Calculated properties

The etch step (*O)3Ge(OH) + HF(g) → (*O)3GeF + H2O(g) (HF replacing OH; Ge in place of the reacting Si atom) on hydroxylated α-cristobalite SiO$_{2}$(101) (4.9 OH/nm², single silanols) (1.63 nm² cell) was studied in HSE06-D3(BJ)//r²SCAN+rVV10 (remark: not checked against measurements), where its reactant adsorption energy (negative if bound) equals -0.62 eV, its relative energy of the separated products (separated reactants = 0) equals -0.10 eV, its reaction energy ΔE$_{r}$ (free reactants to adsorbed products, desorption excluded) equals -0.77 eV and its E$_{des}$ of the gaseous product equals 0.67 eV. Within r²SCAN+rVV10, the reaction PH3(g) + Cl* → PH2* + HCl(g) (exchange with a surface group; the two bonds swap partners) at a surface Si atom on Cl-terminated Si(110) (1.25 nm² cell) (remark: not checked against measurements; includes the strain of a crowded layer) is found to have an adsorption energy before reaction (negative if bound) of -0.17 eV, a reaction energy after desorption of the gaseous product, relative to the separated reactants of 0.52 eV, an E(adsorbed products) − E(separated reactants), before desorption of 0.31 eV and a ΔE$_{des}$ of the gaseous product of 0.21 eV. The etch step (*Ge)2(*SiH)GeH + HCl(g) → (*Ge)2GeHCl + *SiH2 (HCl breaking the Ge-Si dimer bond) on Si0.5Ge0.5(100)-(2×1), with one H on each dimer atom (1.22 nm² cell) was studied in r²SCAN+rVV10 (remark: not checked against measurements; one random arrangement of the alloy), where its adsorption energy before reaction (negative if bound) equals -0.15 eV and its ΔE$_{rxn}$ (separated reactants → product) equals -0.71 eV. The reaction N-H* + ZnEt2 → N-ZnEt* + C2H6 (first ligand exchange) on β-Si$_{3}$N$_{4}$(0001) with mixed NH$_{2}$ (6.0 per nm²) and NH (6.0 per nm²) termination (1.50 nm² cell) was studied in r²SCAN+rVV10 (remark: not checked against measurements), where its adsorption energy before reaction (negative if bound) equals -0.75 eV, its reaction energy after desorption of the gaseous product, relative to the separated reactants equals -1.00 eV, its best-site reaction energy including product desorption, from separated reactants to separated products (best of the sites found) equals -1.33 eV, its E(adsorbed products) − E(separated reactants), before desorption equals -1.25 eV and its ΔE$_{des}$ of the gaseous product equals 0.26 eV. Within RPBE//r²SCAN+rVV10, the reaction SiH2Cl2(g) → SiHCl2* + H* (dissociative adsorption; SiHCl2 goes to the C atom and H to the Si atom) at an atom of a step's edge and the lower terrace's nearest (bare C and bare Si) on bilayer-stepped 4H-SiC(0001), otherwise H-saturated (2.62 nm² cell) (remark: not checked against measurements) is found to have an adsorption energy before reaction (negative if bound) of 0.32 eV and a reaction energy ΔE, separated reactants → product of -2.16 eV. Within RPBE//r²SCAN+rVV10, the reaction NH3(g) + C2H5* → NH2* + C2H6(g) (exchange with a surface group; the molecule's H atom bonds to the surface group's C atom, and the rest of the molecule stays on the surface) at a surface Ga atom on otherwise adsorbate-free GaN(11$\bar{2}$0) surface (a neighbouring N bears H, 1.14 nm² cell) (remark: not checked against measurements) is found to have an adsorption energy before reaction (negative if bound) of -0.82 eV, a reaction energy after desorption of the gaseous product, relative to the separated reactants of -0.60 eV, an E(adsorbed products) − E(separated reactants), before desorption of -0.36 eV and a ΔE$_{des}$ of the gaseous product of -0.23 eV.